DFT results

Si(001) 2x1 (rest of the surface covered with Cl), reaction BCl3(g) → BCl2* + Cl* (dissociative adsorption) at the two atoms of one dimer (bare Si and bare Si), lateral cell size 2.36 nm² / HSE06-D3(BJ)//r2SCAN+rVV10 (remark: r2SCAN+rVV10 missed its lab check on barriers; a barrierless path may exist) / activation energy from the adsorbed state: 0.09 eV / TS energy relative to isolated reactants: -0.32 eV / reverse barrier: 2.03 eV / maximum cumulative rise in energy from any state to a later one on the reaction profile, net of any dips: 0.09 eV
OH-terminated amorphous InGaZnO₄ (6.9 OH/nm²), reaction O-AlCl2* + H2O → O-AlCl(OH)* + HCl (co-reactant's ligand exchange; following O-H* + AlCl3 → O-AlCl2* + HCl; the grafted Al is bonded to one O and one OH of the surface), lateral cell area of 1.16 nm² / rev-vdW-DF2//r2SCAN+rVV10 (remark: r2SCAN+rVV10 missed its lab check on barriers; a higher saddle may lie on the way; one patch of a glass that a learned potential made; the barrier may be largely the molecule's release from another site) / activation energy from the adsorbed state: 0.85 eV / ETS relative to separated reactants: 0.03 eV / backward barrier from the adsorbed products: 0.13 eV / maximum uphill energy along the full pathway through desorption, from any state to any later one: 1.17 eV
hydrogen-passivated (2×1) reconstruction of the silicon (001) surface, outside the reaction site, reaction Ge2H5* → GeH* + GeH4(g) (elimination from an adsorbed fragment; the group's GeH3 leaves with one of its own H atoms) at the two atoms of one dimer (Ge-Ge2H5 and Ge-H), lateral cell area of 2.36 nm² / rev-vdW-DF2//r2SCAN+rVV10 (remark: not checked against measurements; the saddle covers only part of the step) / activation barrier from the start of the path: 1.36 eV / Ea,rev (from an intermediate): 0.18 eV / maximum uphill energy along the full pathway through desorption, from any state to any later one: 1.41 eV
hydroxylated (101) surface of α-cristobalite SiO₂, 4.9 OH nm⁻², all single silanols, reaction O-Sn(NMe2)3* + H2O + H2O → O-Sn(NMe2)2(OH)* + HNMe2 + H2O (co-reactant's ligand exchange; following O-H* + Sn(NMe2)4 → O-Sn(NMe2)3* + HNMe2; the grafted Sn is bonded to one O of the surface), lateral cell area of 1.63 nm² / RPBE//r2SCAN+rVV10 (remark: r2SCAN+rVV10 missed its lab check on barriers) / activation energy from the adsorbed state: 0.65 eV / ETS relative to separated reactants: 0.04 eV / backward barrier from the adsorbed products: 0.51 eV / maximum uphill energy along the full pathway through desorption, from any state to any later one: 0.65 eV
hydroxylated monoclinic HfO₂(001) surface with a bridging OH density of 7.6 nm⁻², reaction O-H* + Hf(NEtMe)4 → O-Hf(NEtMe)3* + HNEtMe (first ligand exchange), lateral cell area of 1.06 nm² / r2SCAN+rVV10 (remark: this method missed its lab check on barriers; no saddle was found; the barrier from the intact adsorbed state is unknown) / activation barrier from the start of the path: 0.00 eV / maximum uphill energy along the full pathway through desorption, from any state to any later one: 0.76 eV
carbon-doped oxide (SiCOH) with two CH3 for every three Si (amorphous Si₂₇C₁₈O₄₅H₅₄ model), reaction Si-O + HCl → Si-Cl + H-O of one molecule with one Si-O bond, for the bond with the lowest-energy transition state found / PBE0-D3(BJ) on r2SCAN+rVV10 geometries (remark: barely checked against measurements; the glass is a bond-switching model; probably about 0.2 eV too low, to judge by coupled cluster on molecules) / barrier to reaction from the molecule's energetically most favourable state beside the bond: 0.97 eV
amorphous MgSiO3, reaction Mg-O + H2O → Mg-OH + H-O of one molecule with one Mg-O bond, at the bond with the lowest transition state found / PBE0-D3(BJ) on r2SCAN+rVV10 geometries (remark: barely checked against measurements; a learned potential made the glass; probably about 0.2 eV too low, to judge by coupled cluster on molecules; the search is unsure in glasses with a metal; the molecule may have easier ways to react; the attacked bond doesn't fully break; includes the molecule's move from another atom, where it may react more easily) / barrier to reaction from the molecule's energetically most favourable state beside the bond: 0.61 eV
AlN(0001), with NH2 on three in four of the top Al atoms and NH3 on the rest, etch step *Al + *NH2 + HCl(g) → *Al-Cl + NH3(g) (HCl turning NH2 into NH3), 1.00 nm² cell / HSE06-D3(BJ)//r2SCAN+rVV10 (remark: not checked against measurements; a higher saddle may lie on the way; a lower path may exist; the polar slab has an unscreened field; the saddle covers only a later part of the step; the saddle may be that of another motion) / energy barrier measured from the path's initial state: 1.32 eV / TS energy relative to isolated reactants: 0.32 eV
NH₂/NH-terminated β-Si₃N₄(0001) (6.0 NH₂/nm², 6.0 NH/nm²), etch step (*N)2(*NH)Si(SH) + HF(g) → (*N)2SiF(SH) + *NH2 (HF breaking the Si-N back bond (to *NH)), 1.50 nm² slab model / HSE06-D3(BJ)//r2SCAN+rVV10 with a ωB97M-V cluster correction (remark: r2SCAN+rVV10 missed its lab check on barriers) / activation energy from the adsorbed state: 2.13 eV / TS energy relative to isolated reactants: 1.44 eV / Ea,rev (from an intermediate): 0.89 eV
Cu₂O(100) slab with 5.6 bridge-bonded OH per nm² (native Cu oxide model), reaction O-H* + AlMe2(OiPr) → O-AlMe(OiPr)* + CH4 (AlMe2(OiPr) = isopropoxodimethylaluminium), slab cell with a surface area of 1.43 nm² / r2SCAN+rVV10 (remark: this method missed its lab check on barriers; includes a rearrangement of the surface) / activation barrier from the adsorbed state: 0.76 eV
hydroxylated m-ZrO₂(-111) surface (4.5 bridging OH/nm²), reaction C5H7O2* + H* → Hacac at a full inhibitor layer of acetylacetone (enol) (bound by Hacac + OH* → C5H7O2* + H2O; 3.0 per nm²), slab cell with a surface area of 1.33 nm² / rev-vdW-DF2//r2SCAN+rVV10 (remark: r2SCAN+rVV10 missed its lab check on layers' densities and losses; a higher saddle may lie on the way; from a constrained structure, not a true saddle) / activation energy barrier: 2.48 eV
tetragonal SrTiO₃(001) exposing a bare SrO surface plane, etch step *OH + *OH → *O + H2O(g) (H2O forming from OH and a neighbouring OH; once the site has reacted with 2 HBr), A = 1.21 nm² per surface cell / HSE06-D3(BJ)//r2SCAN+rVV10 (remark: not checked against measurements; a higher saddle may lie on the way; the initial surface may have a lower form; the saddle covers only a later part of the step) / activation energy Ea: 0.45 eV / effective activation energy Ea,eff (largest uphill climb from any state to a later one, desorption included): 1.50 eV
clean TiN(100) surface, reaction Ru(tmm)(CO)3 → Ru(tmm)(CO)2* + CO* (Ru(tmm)(CO)3 = tricarbonyl(trimethylenemethane)ruthenium) at a full inhibitor layer of CF3COOH (bound by CF3COOH → C2O2F3* + ½ H2; 5.6 per nm²), slab cell with a surface area of 1.78 nm² / optB88-vdW//r2SCAN+rVV10 (remark: not checked against measurements; from a constrained structure, not a true saddle; its electronic state is in doubt) / activation barrier from the adsorbed state: 5.74 eV
Ge(100)-(2×1):Br with one Br on each dimer atom, etch step (*Ge)2(*GeBr)GeBr → the surface without it + GeBr2(g) (GeBr2 leaving, with its neighbour's Br), A = 1.28 nm² per surface cell / rev-vdW-DF2//r2SCAN+rVV10 (remark: r2SCAN+rVV10 missed its lab check on barriers; for the first to leave a perfect terrace) / activation energy Ea: 2.04 eV / backward barrier from the adsorbed product state: 0.07 eV / effective activation energy Ea,eff (largest uphill climb from any state to a later one, desorption included): 2.75 eV
H-covered GaN(0001) surface, reaction SiH4(g) + H* → SiH3* + H2(g) (exchange with a surface group; the molecule's Si atom gives one of its own H atoms to the leaving group, and takes the surface's) at a surface Ga atom, H on 3 of every 4 surface atoms, 1.05 nm² slab cell / RPBE//r2SCAN+rVV10 (remark: not checked against measurements; the saddle covers only part of the step) / activation energy from the adsorbed state: 1.11 eV / ETS relative to separated reactants: 1.09 eV / backward barrier from the adsorbed products: 0.90 eV
Al₂O₃ in the amorphous state, reaction Al-O + H2O → Al-OH + H-O of one molecule with one Al-O bond, one representative bond, d(Al–O) = 1.79 Å, forming ∠Al–O–Al = 125° and 134°, attacked Al bound to 4 O, leaving O to 3 Al / r2SCAN+rVV10 (remark: barely checked against measurements; a learned potential made the glass; other bonds change too; probably about 0.2 eV too low, to judge by coupled cluster on molecules; the search is unsure in glasses with a metal; includes the molecule's move from another atom, where it may react more easily; the attacked bond doesn't fully break) / barrier to reaction from the molecule's energetically most favourable state beside the bond: 2.04 eV
4H-SiC(0001) surface with each topmost Si atom terminated by one H atom, etch step (*C)3SiH + H2O(g) → (*C)3Si(OH) + H2(g) (H2O replacing H), 0.98 nm² slab model / HSE06-D3(BJ)//r2SCAN+rVV10 with a CCSD(T) cluster correction (remark: r2SCAN+rVV10 missed its lab check on barriers; on the hexagonally stacked one of this polytype's two terraces) / activation energy from the adsorbed state: 1.82 eV / TS energy relative to isolated reactants: 1.72 eV / backward barrier from the surface-bound products: 2.67 eV
Si₃₂P₄O₇₄ model of phosphosilicate glass with one phosphorus atom per eight silicon atoms, reaction Si-O + H2O → Si-OH + H-O of one molecule with one Si-O bond, 3-bond average, typical sites / r2SCAN+rVV10 (remark: barely checked against measurements; the glass is a bond-switching model; probably about 0.2 eV too low, to judge by coupled cluster on molecules) / barrier to reaction from the molecule's energetically most favourable state beside the bond: 1.78 eV
Co(0001) with 1.2 I per nm² on its terrace, etch step *Co + *I → CoI(g) (the Co is an adatom, and takes I from the terrace), 0.84 nm² cell / r2SCAN+rVV10 (remark: not checked against measurements; a higher saddle may lie on the way) / activation energy Ea: 0.16 eV / backward barrier from the adsorbed product state: 0.14 eV
bare Ru(0001), reaction IMe → C5H7N2* + H* (by C-H scission; IMe = 1,3-dimethylimidazol-2-ylidene), 1.01 nm² cell / r2SCAN+rVV10 (remark: this method missed its lab check on barriers) / activation barrier from the adsorbed state: 0.74 eV / ETS relative to the separated reactants: -2.39 eV
InAs(110) clean surface, reaction HfCl4 → HfCl3* + Cl* (dissociative adsorption), lateral cell area of 1.57 nm² / r2SCAN+rVV10 (remark: this method missed its lab check on barriers) / activation energy from the adsorbed state: 0.54 eV / ETS relative to separated reactants: -0.70 eV / reverse barrier: 0.12 eV / maximum uphill energy along the reaction pathway, from any state to any later one: 0.54 eV
amorphous WO₃ surface bearing 4.1 OH groups per square nanometer, a model of the native oxide on W metal, reaction O-H* + MoCp2H2 → O-MoH2(C5H5)* + CpH (MoCp2H2 = bis(cyclopentadienyl)dihydridomolybdenum), slab cell with a surface area of 1.46 nm² / rev-vdW-DF2//r2SCAN+rVV10 (remark: r2SCAN+rVV10 missed its lab check on barriers; one patch of a glass that a learned potential made) / activation barrier from the adsorbed state: 0.90 eV / ETS relative to the separated reactants: -0.32 eV
clean wurtzite ZnO(10-10) surface, ligand transfer O* + Hacnac → O-H* + acnac* (acnac = 4-iminopent-2-en-2-olate), which hands acnac to a top Zn atom (originally bonded to 3 O), A = 1.34 nm² per surface cell / r2SCAN+rVV10 (remark: not checked against measurements) / activation energy from the adsorbed state: 0.22 eV / transition state energy with respect to the separated reactants: -1.65 eV / reverse barrier: 0.03 eV
Mo (110), bare, reaction Mo(C6H6)2 → C12H11Mo* + H* (by C-H scission) at a full inhibitor layer of butanethiol (bound by BuSH → C4H9S* + ½ H2; 5.9 per nm²), slab cell with a surface area of 1.54 nm² / rev-vdW-DF2//r2SCAN+rVV10 (remark: not checked against measurements; from a constrained structure, not a true saddle; the inhibitors move aside, over an unknown barrier) / activation barrier from the adsorbed state: 6.96 eV
W (110), bare, reaction MoCl5 → MoCl5* (between the inhibitors) at a full inhibitor layer of butylamine (bound by BuNH2 → C4H10N* + ½ H2; 6.1 per nm²), less one molecule per cell,, slab cell with a surface area of 1.48 nm² / rev-vdW-DF2//r2SCAN+rVV10 (remark: not checked against measurements; the adsorbed precursor is ionized, so this holds only at about one per cell; the top may be a constrained point on the way into the layer) / activation barrier from the adsorbed state: 0.90 eV
clean Si₀.₂₅Ge₀.₇₅(001)-(2×1) strained to Si (−3.0%), reaction SiH4(g) → SiH3* + H* (dissociative adsorption) at the two atoms of one dimer (bare Si and bare Si), lateral cell area of 2.36 nm² / r2SCAN+rVV10 (remark: this method missed its lab check on barriers; one random arrangement of the alloy) / activation energy from the adsorbed state: 0.28 eV / ETS relative to separated reactants: -0.08 eV / reverse barrier: 2.11 eV / maximum uphill energy along the reaction pathway, from any state to any later one: 0.28 eV
Si₄O₅N₂ in the amorphous state, reaction Si-N + NH3 → Si-NH2 + H-N of one molecule with one Si-N bond, 3-bond average, typical sites / r2SCAN on r2SCAN+rVV10 geometries (remark: barely checked against measurements; a learned potential made the glass; probably about 0.2 eV too low, to judge by coupled cluster on molecules; at some sites the attacked bond doesn't fully break; at some sites a higher saddle may lie on the way; at some sites it includes the molecule's move from another atom, where it may react more easily) / barrier to reaction from the molecule's energetically most favourable state beside the bond: 2.14 eV
bare bixbyite In₂O₃(111) surface, ligand transfer O* + BF3 → O-BF2* + F*, which hands F to a top In atom (originally bonded to 5 O), A = 1.78 nm² per surface cell / r2SCAN+rVV10 (remark: not checked against measurements; the ligand ends on another atom) / activation energy from the adsorbed state: 0.51 eV / transition state energy with respect to the separated reactants: -1.48 eV / reverse barrier: 0.21 eV